BaPd2PSb (I4/mmm), neutral Pd vacancy defect (next to 4 Sb), supercell of 30 atoms by PBEsol → N(E) within ~0.4 eV of E_F 0.433 states/eV per atom
TiSn2S4Te2 (Cm) by HSE06+D3(BJ) → N(E) within ~0.4 eV of E_F 0.160 states/eV per atom
TaZn2 (P63/mmc), Li-on-Zn substitution (6-fold site), 1-in-24 replacement by r²SCAN+SOC → N(E) within ~0.4 eV of E_F 0.614 states/eV per atom
SrZn2Al6 (P4/mmm), neutral Zn vacancy, 36-atom cell by r²SCAN+SOC → N(E) within ~0.4 eV of E_F 0.397 states/eV per atom
Sc3RuCoGa4 (P3) by r²SCAN+rVV10 → N(E) within ~0.4 eV of E_F 0.515 states/eV per atom
Sc3ZnO (P63/m) by PBEsol → N(E) within ~0.4 eV of E_F 0.830 states/eV per atom
CuSnSb2 (I-42d) by r²SCAN → N(E) within ~0.4 eV of E_F 0.456 states/eV per atom
beta-tungsten, substitutional La (12-fold site), x_La = 12.5% by WC → N(E) within ~0.4 eV of E_F 0.955 states/eV per atom
MnFe3Se4 (P-42m), Au-on-Mn substitution, 1-in-4 replacement by r²SCAN (remark: doubtful: the average over energy may be far from the value at the Fermi level itself, and can even change the other way) → N(E) within ~0.4 eV of E_F 0.451 states/eV per atom, spin polarization around the Fermi energy -32.18 %
Sc3ZrSb2 (P-4m2) by PBEsol → N(E) within ~0.4 eV of E_F 0.861 states/eV per atom
Y2FeCo3Si4 (P-4m2), neutral Co vacancy (site 3 of 3), 40-atom cell by LDA → N(E) within ~0.4 eV of E_F 0.620 states/eV per atom
BaCo2Ga9 (P6/mmm), neutral Ga vacancy defect (10-fold site), supercell of 24 atoms by HSE06 → N(E) within ~0.4 eV of E_F 0.250 states/eV per atom
CuFeCoGe2 (Pmma), Li substituting for Cu, 25% Li by LDA (VWN) → N(E) within ~0.4 eV of E_F 0.661 states/eV per atom
TiVMo6 (P4/mmm) by vdW-DF3-opt1 → N(E) within ~0.4 eV of E_F 0.658 states/eV per atom
Hf5Al2N3 (R-3m), neutral C interstitial, 40-atom cell by OFR2 → N(E) within ~0.4 eV of E_F 0.337 states/eV per atom
Pt5Cu (P4/mmm), neutral C interstitial, 24-atom cell by HSE06 → N(E) within ~0.4 eV of E_F 0.828 states/eV per atom
ScRh3B4 (P63/m), neutral Sc vacancy, 32-atom cell by r²SCAN → N(E) within ~0.4 eV of E_F 0.258 states/eV per atom
ordered LaPd2Ge1.5Si0.5 (P-4m2) by r²SCAN+SOC → N(E) within ~0.4 eV of E_F 0.492 states/eV per atom
Ti4MoBi (C2/m), Pb-on-Bi substitution, 1-in-6 replacement by r²SCAN+rVV10+SOC → N(E) within ~0.4 eV of E_F 0.780 states/eV per atom
Hf2Zr2TaS10 (P-3m1) by r²SCAN → N(E) within ~0.4 eV of E_F 0.202 states/eV per atom
Zr2PtNiGe4 (Pm), Sb substituting for Ge (next to 2 Ni and 1 Pt), 1 in 16 by OFR2 → N(E) within ~0.4 eV of E_F 0.510 states/eV per atom
Ru3Ir2Cu2Al3 (P-1), neutral antisite Ru on the Ir sublattice, supercell of 30 atoms by r²SCAN+SOC → N(E) within ~0.4 eV of E_F 0.867 states/eV per atom
Y8CP3Se3 (R-3m) by LDA → N(E) within ~0.4 eV of E_F 0.490 states/eV per atom
Ir2AuZn4 (Cmmm), neutral Ir vacancy, 28-atom cell by r²SCAN+D3(BJ)-ATM+SOC → N(E) within ~0.4 eV of E_F 0.299 states/eV per atom
Fe6Co2PdNi3 (P2/m), neutral antisite Ni on the Fe sublattice (next to 3 Co, 4 Fe, 3 Ni and 2 Pd), supercell of 24 atoms by HSE06 (remark: doubtful: the cells may be in different spin or electronic states, so their differences needn't come from the stated change) → N(E) within ~0.4 eV of E_F 0.300 states/eV per atom, spin polarization around the Fermi energy -37.51 %, net spin magnetization integrated over the cell 47.09 Bohr magnetons
Ba2Sr2Cu (P4/mmm), neutral Sr-on-Ba antisite (14-fold site), 30-atom cell by vdW-DF2 → N(E) within ~0.4 eV of E_F 1.101 states/eV per atom
V3Mo3B4 (C2), Nb-on-vanadium substitution (6-fold site), 1-in-9 replacement by r²SCAN+rVV10 → N(E) within ~0.4 eV of E_F 0.416 states/eV per atom
ordered In1.5Ga1.5Se4 (R-3m), neutral antisite Ga on the Se sublattice (next to 1 Ga and 3 In), supercell of 28 atoms by optB88-vdW → N(E) within ~0.4 eV of E_F 0.241 states/eV per atom
Cu3AsS2Se2 (Fmm2), P-on-As substitution, 1-in-4 replacement by r²SCAN+D3(BJ) → N(E) within ~0.4 eV of E_F 0.219 states/eV per atom
TaMo (P4mm) by WC → N(E) within ~0.4 eV of E_F 0.690 states/eV per atom
LaSc2Rh9 (C2/m), Ni substituting for Rh (12-fold site), 1 in 27 by WC → N(E) within ~0.4 eV of E_F 1.014 states/eV per atom
plutonium disilicide (P6/mmm), neutral Si vacancy defect, supercell of 36 atoms by LDA (remark: not the ground state) → N(E) within ~0.4 eV of E_F 2.054 states/eV per atom, spin polarization around the Fermi energy 72.41 %, maximum spin magnetic moment on a single atom 4.689 Bohr magnetons